Computed values

[r²SCAN] hexagonal B2 Ba1 Pt6 [P6/mmm]: worst-axis ρ_0λ = 18.7 ×10⁻¹⁶ Ω m²
[r²SCAN] tetragonal Ag1 Ti1 Zr2 [P4/mmm]: formation energy per atom = -0.05 eV per atom
[r2SCAN+rVV10] monoclinic As2 La6 P1 Te3 [C2/m]: reflectance (λ = 450 nm) = 28 %, reflectance (λ = 550 nm) = 28 %, reflectance (λ = 633 nm) = 21 %, reflectance (λ = 650 nm) = 19 %
[r2SCAN+rVV10 shifted to the HSE06 gap] NaInSn2Br6 [P1]: n(0) = 2.14, optical dielectric constant = 4.58, refractive index at 589 nm = 2.27, Δn (long-wavelength limit) = 0.122, birefringence at a wavelength of 589 nm = 0.158, Abbe number = 11
[r²SCAN] L12 Pt3In [Pm-3m]: reflectance (λ = 450 nm) = 60 %, reflectance (λ = 550 nm) = 70 %, reflectance (λ = 633 nm) = 64 %, reflectance (λ = 650 nm) = 63 %
[r²SCAN] TaCu4Au [F-43m]: elastic shear modulus = 93.2 GPa, elastic modulus (E) = 242 GPa, transverse contraction ratio = 0.30, theoretical density = 13.4 g/cc, inverse volume compressibility = 198 GPa, A^U = 0.04
[r²SCAN] monoclinic Ge1 Pd2 Sn1 Zr2 [Pm]: average net Bader charge per Zr atom = 1.70 e, average net Bader charge per Pd atom = -1.34 e, average net Bader charge per Sn atom = -0.23 e, average net Bader charge per Ge atom = -0.48 e
[r2SCAN+U] tetragonal Ge1 Ni1 O4 Zn1 [P4122]: average net Bader charge per Zn atom = 1.35 e, average net Bader charge per Ni atom = 1.31 e, average net Bader charge per Ge atom = 2.51 e, average net Bader charge per O atom = -1.29 e
[r²SCAN] orthorhombic Eu1 F5 K2 [Pnma]: ΔE_hull = 0.0 meV per atom, cohesion energy = 4.55 eV per atom, theoretical density = 4.11 g/cc
[r²SCAN] Pd8Al2Sb [C2/m]: magnitude of e²qQ/h at the Sb site = 137 MHz, max. NQR freq. (Sb) = 40.5 MHz
[r²SCAN] orthorhombic Al3 Rh4 Zn1 [Pmmm]: ε″ (interband, 0.5 eV) = 29, ε″ (interband, 0.75 eV) = 19, ε″ (interband, 1 eV) = 20, ε″ (interband, 1.25 eV) = 22, ε″ (interband, 1.5 eV) = 22, ε″ (interband, 2 eV) = 18
[r2SCAN+U shifted to the HSE06 gap] monoclinic Mn3 O6 Sn1 [Pc]: n(589 nm) nearly ⊥ ab = 2.19, refractive index at 589 nm in a direction 8° from the a axis = 2.72, refractive index at 589 nm for light polarized along b = 3.18
[r²SCAN] monoclinic Ga1 K2 Np3 O12 [C2/m]: distance between the nearest neptunium and oxygen atoms = 1.91 Å, distance between the nearest gallium and oxygen atoms = 1.95 Å, distance between the nearest potassium and oxygen atoms = 2.83 Å
[r²SCAN] orthorhombic Au14 Cu1 Sb1 [Amm2]: Cu 3d PDOS at E_F (states/eV/Cu atom) = 0.11, Au 5d PDOS at E_F (states/eV/Au atom) = 0.10, Sb 5s PDOS at E_F (states/eV/Sb atom) = 0.092, Sb 5p PDOS at E_F (states/eV/Sb atom) = 0.55
[r²SCAN] rhombohedral Mn9 Sc1 Ta2 [R-3m]: EFG V_zz (Sc) = -0.91 ×10²¹ V/m², EFG asymmetry (Sc) = 0.62, magnitude of e²qQ/h at the Sc site = 4.83 MHz, max. NQR freq. (Sc) = 0.993 MHz, EFG V_zz (Ta) = -3.44 ×10²¹ V/m², EFG asymmetry (Ta) = 0.71
[r²SCAN] SrTcO3 [Pm-3m]: average net Bader charge per Sr atom = 1.64 e, average net Bader charge per Tc atom = 2.11 e, average net Bader charge per O atom = -1.25 e